Ni2Co2TiZr3Ge4 [Pm, No. 6] was studied in r2SCAN+rVV10, where its density of states within about 0.4 eV of the Fermi energy equals 0.630 states/eV per atom and its E_mix (ref. Zr2CoNiGe2 and Ti2CoNiGe2, both Pmc21) equals 6.934 meV atom⁻¹. Within HSE06 hybrid DFT, Ga2InAs2Sb [Cm, No. 8] is found to have a ΔE_f of -0.3 eV per atom. Within DFT (PBEsol), a neutral vacancy on the Zr sublattice in a sheet of zirconium tantalum sulfide (Zr2TaS6) (27-site supercell) is found to have a WF of 6.3 eV. intermetallic Ca2Pd3Pt3Al4 [Cmmm, No. 65] was studied in vdW-DF2, where its average volume per atom equals 19 A^3/atom. Within HSE06 hybrid DFT, PbSnTe2 [R3m] is found to have a calculated max. energy gap near E_F of 0.763 eV and a calculated energy separation between the highest filled and lowest empty states of 0.763 eV. Within HISS, intermetallic CoNiCu5 [C2/c, No. 15] (remark: doubtful: it includes the strain energy of another functional's geometry) is found to have an E_mix (ref. Co2Cu5 and Ni2Cu5, both Immm) of -74.84 meV atom⁻¹. the (10-11) intermetallic Rh3Sn4 surface [R-3m, No. 166] (film 7.0 angstroms in thickness) was studied in vdW-DF-C09, where its density of states within about 0.2 eV of the Fermi energy equals 0.594 states/eV per atom. the (110) Cu2SiSeTe2 surface [Cmc21, No. 36] (film 12.1 angstroms in thickness) was studied in LAK, where its calculated minimum direct band gap equals 0.641 eV.